Computed values

H-terminated Si(110) except at the reaction site, reaction SiH3Cl(g) → SiH2Cl* + H* (dissociative adsorption) at two top atoms that surface each other across a trough (bare Si and bare Si), cell cross-section 1.25 nm² parallel to the surface by transition-state theory on r2SCAN+rVV10 (remark: this method missed its lab check on barriers) -> log10(rate/s⁻¹) per free site from the gas at 1 Torr, 400 °C 2.8, log10(rate/s⁻¹) per free site from the gas at 1 Torr, 600 °C 2.8, log10(rate/s⁻¹) per free site from the gas at 1 Torr, 800 °C 2.8, log10(rate/s⁻¹) per free site from the gas at 1 Torr, 1000 °C 2.9, log10 of the surface reaction rate constant in s⁻¹, starting from the adsorbed state, at 400 °C 10.9, log10 of the surface reaction rate constant in s⁻¹, starting from the adsorbed state, at 600 °C 11.1